Calculations on the neutral V(Ca) defect (11-fold site) in monoclinic PtCa2Ge2 in C2/m (relative to the pure elements, supercell of 30 atoms) with DFT-HSE06 (remark: doubtful: it includes the strain energy of another functional's geometry) yield a ΔEf of 3.30 eV. With DFT-HSE06, we obtain for the neutral O(i) defect in monoclinic In5P3AsSb in Cm (relative to the pure elements, supercell of 30 atoms) a ΔEf of -1.31 eV.